Within DFT (PBEsol), MgNb2O6 in C2/m (remark: doubtful) is found to have a CBM effective mass of 1.60 m_e. Within r2SCAN+D3(BJ), PdGeS4 in C2/m is found to have a CBM effective mass of 0.49 m_e. Na2LaAgI6 in P-3m1 was studied in DFT (PBEsol), where its CBM effective mass equals 0.58 m_e. Ba2Mg2P2O in I4/mmm was studied in AM05, where its CBM effective mass equals 0.17 m_e. Within r2SCAN+rVV10, PbZnSe2 in R3m is found to have a CBM effective mass of 0.25 m_e. CaMg2S3 in P-3m1 was studied in OFR2, where its CBM effective mass equals 0.49 m_e. AlPSnS in P3m1 was studied in r2SCAN+D3(BJ), where its CBM effective mass equals 0.50 m_e. Within DFT (PBEsol), SrHfF6 in R-3m is found to have a CBM effective mass of 0.64 m_e. MgHg3SeSTe2 in Pm was studied in HLE17, where its CBM effective mass equals 0.05 m_e. Rb2RuO2Cl4 in I4/mmm was studied in DFT (PBEsol) (remark: doubtful), where its CBM effective mass equals 9.20 m_e. Within HSE06 hybrid DFT, Ge7S3Se4 in R3m is found to have a CBM effective mass of 0.25 m_e. BaBi2Al2O7 in R32 was studied in r2SCAN+rVV10, where its CBM effective mass equals 0.86 m_e.